Computed values

- Ta4Nb2N3 in Cm, +2% biaxial strain in the (001) plane: rSCAN D(E) averaged from about 0.2 eV below to about 0.2 eV above E_F 0.358 states/eV per atom
- Ru2RhPt in P3m1, No. 156: DFT (PBE) D(E) averaged from about 0.2 eV below to about 0.2 eV above E_F 1.225 states/eV per atom
- Mn2PtCo in C2/m, at 7.5 GPa: WC D(E) averaged from about 0.2 eV below to about 0.2 eV above E_F 1.412 states/eV per atom, mean magnitude of the group velocity on the Fermi surface 2.718 10⁵ m/s
- ZrSnSe2Te2, sheet, -1.5% biaxial strain in its plane: DFT (PBE) D(E) averaged from about 0.2 eV below to about 0.2 eV above E_F 0.277 states/eV per atom, strain energy E_s 4.159 meV atom⁻¹, mean in-plane stress (σ_xx + σ_yy)/2 (negative in compression) -0.988 N/m
- RhCo3Pt in R3m, No. 160, (0001) biaxial strain, ε = +0.8%: DFT (LDA) D(E) averaged from about 0.2 eV below to about 0.2 eV above E_F 1.371 states/eV per atom, spin polarization ratio near the Fermi energy -26.49 %, largest single-site spin moment (m_max) 1.686 Bohr magnetons
- Ni2GaSb in Pmn21, +3.6% biaxial strain in the (001) plane: DFT (PBE) D(E) averaged from about 0.2 eV below to about 0.2 eV above E_F 0.343 states/eV per atom, strain energy E_s 12.93 meV atom⁻¹, direction-averaged in-plane stress σ_ip (positive for tension) 2.537 GPa
- Co3PdPt2 in P3m1, on the lattice of Co3PdNi2: revPBE D(E) averaged from about 0.2 eV below to about 0.2 eV above E_F 0.870 states/eV per atom, spin polarization ratio near the Fermi energy -58.00 %, largest single-site spin moment (m_max) 1.864 Bohr magnetons
- ScAlAs2 in R-3m, No. 166: DFT (PBE) D(E) averaged from about 0.2 eV below to about 0.2 eV above E_F 0.193 states/eV per atom, mean magnitude of the group velocity on the Fermi surface 4.757 10⁵ m/s
- TiMoN in Imma, No. 74, -1% [010] uniaxial strain: DFT (PBEsol) D(E) averaged from about 0.2 eV below to about 0.2 eV above E_F 0.607 states/eV per atom, strain energy E_s 1.630 meV atom⁻¹, uniaxial stress (tension positive) -3.959 GPa
- delta-WN in P-6m2: LAK D(E) averaged from about 0.2 eV below to about 0.2 eV above E_F 0.504 states/eV per atom, mean magnitude of the group velocity on the Fermi surface 7.170 10⁵ m/s
- CoCuAl2 in Fm-3m, No. 225: DFT (PBE) D(E) averaged from about 0.2 eV below to about 0.2 eV above E_F 0.539 states/eV per atom, mean magnitude of the group velocity on the Fermi surface 5.366 10⁵ m/s, ħω_p (directional average) 6.062 eV, orientation-averaged ρλ product 8.032 10⁻¹⁶ Ω m²
- Tl4AsF in R-3m, No. 166: DFT (PBEsol) (remark: doubtful) D(E) averaged from about 0.2 eV below to about 0.2 eV above E_F 0.369 states/eV per atom